Computed values

PBE predicts that the tetragonal LaZrBi(001) surface (space group P4/nmm) has a surface energy of 0.56 J/m^2.

r²SCAN gives Be-doped cubic BN (10^18.78 cm⁻³) grown at 900 °C with an anion share of 1 a log10 of the hole concentration in cm⁻³ of 18.09 and a supersaturation (μ − μ$_{sat}$) of 0.469 eV.

r²SCAN+rVV10 predicts that rhombohedral CsTaB$_6$O$_{12}$ (space group R$\bar{3}$) has a calculated band-gap energy of 5.20 eV.

PBEsol predicts that tetragonal Ho$_2$NiAgSb$_2$ (space group P$\bar{4}$m2) has a mean atomic volume of 22.1 Å3/atom.

r²SCANh gives tetragonal RbNaMg$_2$H$_6$ (space group P4/mmm) a calculated band-gap energy of 3.87 eV.

r²SCAN predicts that orthorhombic lithium metasilicate (space group C222$_1$) has a net spin moment of 0.00 μ_B/atom.

RPBE predicts that Pt/Rh/Pt(111) at −1.3% strain, 150 °C has a d-band center of -2.41 eV and a lowest energy of exchange with the subsurface layer of 0.35 eV.

HSE06 gives Sn2TeO7 (space group I-42d) a calculated E$_g$ (direct) of 2.50 eV.